First-principles data

According to r²SCAN+rVV10//rev-vdW-DF2, SiHBr2* dissociation to SiBr2* and H* on C54-phase TiSi2(131) with mixed Si/Ti termination (indexed with a < b < c) (remark: the same calculation in rev-vdW-DF2 missed its lab check; a reactant or product has no intact minimum) has a forward barrier E_a,fwd, referenced to the adsorbed reactant of 0.79 eV.
At the r2SCAN level, an O atom (bonded to 1 In, 1 Ga and 2 Zn; 3.09 Å from the defect) at an O vacancy holding two H (charge +2; as one H on metal and a hydroxyl; the missing O was bonded to 3 In; nearest metals In at 2.0 Å, In at 2.1 Å, In at 2.3 Å, Zn at 3.1 Å and In at 3.2 Å) in InGaZnO4 in the amorphous phase (remark: not checked against measurements; a learned potential made the glass; without the cell's charged background, about 0.2 eV higher per unit of positive charge; with the core hole its sign may differ) shows an O 1s BE shift (initial state only) vs. mean O BE of the defect-free film of 0.79 eV and an O 1s binding energy shift in the initial-state approximation, relative to the same atom without the defect of -0.11 eV.
At the rev-vdW-DF2 level, the reaction Al(C2H5)2* + TaI5* → Al(C2H5)2I* + TaI4* on Al-terminated Al3Ta(110) (remark: this method puts whole depositions too far uphill) shows an energy change of the surface reaction, each species adsorbed on its own of -1.66 eV.
According to ωB97M-V//ωB97X-D3(BJ), the dipolar dissociation (DD) channel e⁻ + SeBr(NH2) → [NH2]⁻ + [SeBr]⁺ + e⁻ (gas phase) (remark: not checked against measurements) has a thermochemical threshold at 0 K of 10.97 eV.
At the PBEsol ΔSCF on r²SCAN+rVV10 geometries level, a surface Al atom (bonded to 6 Ru and 3 Al, and to Mo of the adsorbate; 0.2 Å below the adsorbate-free surface's top heavy atom) beside intact adsorbed MoOCl4 on bare RuAl(110) (coverage 1.00 per nm²) (remark: its lab check passed, but had no case like this; at best metastable, as a reacted form is lower) shows an Al 2p3/2 core-level shift with respect to the substrate line of 0.10 eV.
At the optB88-vdW//r²SCAN+rVV10 level, the reaction O-H* + SiH3Cl → O-SiH2Cl* + H2 on amorphous SiO2 with 4.1 OH per nm² (1.45 nm² cell) (remark: r2SCAN+rVV10 missed its lab check on barriers; one patch of a glass that a learned potential made; the slab has a lower form) shows an E_TS − E_IS, with the adsorbed state as initial state (IS) of 1.28 eV and an E_TS relative to the separated reactants of 0.61 eV.
At the transition-state theory on rev-vdW-DF2//r²SCAN+rVV10 level, the reaction C (adatom) + Si (top layer) → C (top layer) + Si (adatom) (an adatom's exchange into the top layer) on clean Si0.5Ge0.5(001)-2×1, strained to the lattice of Si (−2.0%) (2.36 nm² cell) (remark: not checked against measurements; one random arrangement of the alloy) shows a decadic logarithm of the kinetic constant for passing over the barrier, k in s⁻¹, at 400 °C of 6.2, a decadic logarithm of the kinetic constant for passing over the barrier, k in s⁻¹, at 600 °C of 7.8, a decadic logarithm of the kinetic constant for passing over the barrier, k in s⁻¹, at 800 °C of 8.8 and a decadic logarithm of the kinetic constant for passing over the barrier, k in s⁻¹, at 1000 °C of 9.5.
According to PBEsol ΔSCF on HSE06 geometries, a Hf atom (bonded to 5 O at 1.99 to 2.25 Å and 1 N at 2.25 Å; bonded to the added N; 0.6 Å into the amorphous HfO2 from the interface) at an O vacancy with added NH (charge 0; 1.0 Å into the amorphous In2O3 from the interface) in a stack of a-HfO2/a-In2O3 stack (remark: atoms' shifts narrowly missed their lab check; one small model of the interface; the frozen core made Hf's shifts 21% too large in test molecules) has a defect-induced shift in the Hf 4f binding energy of the same atom of 0.01 eV, a Hf 4f initial-state shift referenced to the same atom without the defect of 0.07 eV and a Hf 4f ΔBE, final-state part (with defect minus without, same atom) of -0.06 eV.
According to RPBE ΔSCF on r²SCAN+rVV10 geometries, a surface Co atom (bonded to 7 Si, and to S of the adsorbate; 0.5 Å below the adsorbate-free surface's top heavy atom) beside intact adsorbed thiophene on bare CoSi2(111), ending in a Si-Co-Si trilayer (coverage 0.91 per nm²) (remark: its lab check passed, but had no case like this) has a Co 2p3/2 core-level shift with respect to the substrate line of -0.06 eV.
According to r2SCAN, polar orthorhombic (Pca21) Hf0.5Zr0.5O2 with Ce on 18.8% of the cation sites (stress-free, one quasi-random Hf13Zr13Ce6O64 cell) has an average clamped static dielectric constant of 28.2, a low-frequency dielectric constant along [100], the long axis, at constant strain of 23.6, a constant-strain static dielectric constant, b-axis component of 29.0 and an ε_c at fixed strain (static, polar axis) of 32.1.
According to RPBE//rev-vdW-DF2, the reaction Ru(C2H5)Cp(CO)* → Ru(C2H5)(Cp)* + CO* on Ru(10-11) (remark: this method puts whole depositions too far uphill; a bond is so stretched that an adsorbate may be little more than its pieces) has an energy change of the surface reaction, each species adsorbed on its own of 0.17 eV.
According to HSE06 (partly with r²SCAN force constants) + T-matrix and Boltzmann transport, V on Zn's site in wurtzite ZnO (P63mc) (charge +3, no free-carrier scattering, 1e20 defects/cm³, averaged over directions) (remark: the same calculation in r2SCAN missed its lab check on dopants that give free carriers; the defect's scattering is probably a little low) has a phonon thermal conductivity at 300 K with defect-induced force-constant changes but no mass difference of 27.6 W/mK.